First-principles data

Formula & Symmetry & System & Method & Remark & Result & experiment \\
\hline
ZrO2 & Pca21 & -3% biaxial strain in the (010) plane & r2SCAN meta-GGA & - & calculated band gap 4.45 eV & ZrO2 (phase not stated): band gap = 5.8 eV (gate oxide) \\
Tl2ZnF4 & I4/mmm & - & BLYP & - & hole mass (harmonic mean over directions) 1.753 m_e & - \\
Ti2S3 & R-3 & +3% uniaxial strain along [11-20] & HSE06 hybrid DFT & - & calculated band gap 0.00 eV & - \\
As$_2$La$_2$Pd & P6$_3$/mmc, No. 194 & - & optB88-vdW & doubtful: it includes the strain energy of another functional's geometry & formation energy -1.40 eV/atom & - \\
Pt$_2$Si$_3$Zr & I4/mmm, No. 139 & - & r2SCAN meta-GGA & - & density 9.539 g/cm³; mean distance to the nearest neighbour 2.461 Å; lattice constant a 4.019 Å; lattice constant c 24.39 Å; mean distance from the Pt site to its first shell of neighbours 2.390 Å & - \\
ZrNi7 & P-6m2 & on the lattice of NbNi7 & r2SCAN meta-GGA & - & elastic constant C13 170.5 GPa; elastic constant C33 367.8 GPa; elastic constant C44 62.47 GPa; largest spin moment on one atom 0.624 μB; Poisson's ratio (Hill average) 0.367; longitudinal speed of sound in a polycrystal 5.883 km/s & - \\
I$_6$NbRb$_2$ & Fm-3m, No. 225 & - & DFT-LDA & - & density of states within about 0.2 eV of the Fermi level 1.014 states/eV per atom & - \\
In3AlP3As & Cm & +2.4% biaxial strain in the (010) plane, other dimensions held & DFT (PBEsol) & - & hole mass (harmonic mean over directions) 0.121 m_e; energy relative to the unstrained cell 13.71 meV/atom; mean in-plane stress, positive in tension 3.529 GPa & - \\
Zr4PdNi & I422 & - & DFT (PBEsol) & - & bulk modulus 133 GPa & - \\
CaPb$_4$Te$_5$ & I4/m, No. 87 & - & TM & - & hole mass (harmonic mean over directions) 0.209 m_e; median energy of the optical transitions 2.432 eV & - \\
HfTa2S2Se4 & P3m1 & +3% biaxial strain in the (0001) plane & HSE06+D3(BJ) & - & density of states within about 0.2 eV of the Fermi level 0.388 states/eV per atom & - \\
Pt$_4$Sc$_5$Sn & P4/mmm, No. 123 & - & PET-OMat-S (machine-learned potential) & - & bulk modulus 106 GPa & - \\
FeSbSe & P2$_1$/c, No. 14 & +2.4% biaxial strain in (001), no Poisson relaxation & OFR2 & - & calculated smallest direct gap 0.635 eV & - \\
NiAs-type IrSn & P6$_3$/mmc, No. 194 & - & MS-B86bl & doubtful: it includes the strain energy of another functional's geometry & formation energy -0.21 eV/atom & - \\
MgZrAu & P4/nmm & - & PET-OMat-S (machine-learned potential) & - & elastic constant C44 50.78 GPa; Poisson's ratio (Hill average) 0.300; longitudinal speed of sound in a polycrystal 3.535 km/s; transverse speed of sound in a polycrystal 1.889 km/s; elastic Debye temperature 229.2 K & - \\
Sr2MoRhO6 & R-3 & - & r2SCAN meta-GGA & - & density of states within about 0.2 eV of the Fermi level 0.364 states/eV per atom & - \\
ZrSnSe4 & P2/m & - & vdW-DF-C09 & - & volume 25.6 Å³/atom & - \\
CdFe2O4 & Imma & - & DFT (PBEsol) & - & formation energy -1.15 eV/atom & CdFe2O4 (Fd-3m): formation enthalpy = -1069.8 kJ/mol \\
SnHgAg$_2$Te$_4$ & Fmm2, no. 42 & - & r2SCAN meta-GGA & - & lattice constant a 9.157 Å; lattice constant b 9.159 Å; lattice constant c 12.96 Å; density 6.387 g/cm³; mean distance to the nearest neighbour 2.789 Å & - \\
C$_{10}$H$_{14}$O$_4$Pt & P-1, No. 2 & -1.6% equibiaxial strain in (001) & rVV10 & - & energy relative to the unstrained cell 0.497 meV/atom; mean in-plane stress, positive in tension -0.543 GPa & - \\
Ga$_3$SSe$_3$ & R-3m, No. 166 & - & DFT-LDA & doubtful: it includes the strain energy of another functional's geometry & formation energy -0.48 eV/atom & - \\
CdMgSb$_4$Sn$_2$ & I-4, No. 82 & - & r2SCAN meta-GGA & - & formation energy -0.15 eV/atom & - \\
NbSSe & Pm, No. 6 & - & vdW-DF & - & density of states within about 0.4 eV of the Fermi level 0.604 states/eV per atom & - \\
AgNi$_3$ & Pm-3m, No. 221 & - & RPA@PBEsol & doubtful: it includes the strain energy of another functional's geometry & formation energy 0.24 eV/atom & - \\
AlInN$_2$ & P3m1, No. 156 & - & AK13 & - & hole mass (harmonic mean over directions) 0.658 m_e & - \\
Ba$_2$GeSnZn$_2$ & P-6m2, No. 187 & uniaxial [0001] strain of +1.5% & r2SCAN meta-GGA & - & lattice constant a 4.548 Å; lattice constant c 10.05 Å; density 5.502 g/cm³; mean distance to the nearest neighbour 2.939 Å; shortest distance from Zn to its first shell of neighbours 2.626 Å; longest distance from Zn to its first shell of neighbours 2.626 Å & - \\
In4AlN4As & R3m & - & MACE-MPA-0 (machine-learned potential) & - & lowest optical phonon at the zone centre (negative if imaginary) 30.71 cm⁻¹ & - \\
Au$_4$BiIn$_2$Sb & Fmmm, No. 69 & - & DFT (PBEsol) & doubtful & density of states within about 0.2 eV of the Fermi level 0.432 states/eV per atom & - \\
Ag$_3$Au$_3$CuIn$_5$ & P3m1, No. 156 & - & HSEsol & - & volume 21.1 Å³/atom & - \\
MgZnMo2O8 & P2 & - & DFT (PBEsol) & - & electron effective mass 1.41 m_e & - \\
MoRh & P4/mmm, No. 123 & -2.4% biaxial strain in (001), no Poisson relaxation & DFT (PBEsol) & - & calculated band gap 0.00 eV & unstrained MoRh (phase not stated): band gap = 0 eV (a metal, no gap) \\
Br$_4$Cl$_2$CsLiTe & C2, No. 5 & - & HSE06 hybrid DFT & - & electron effective mass 1.51 m_e & - \\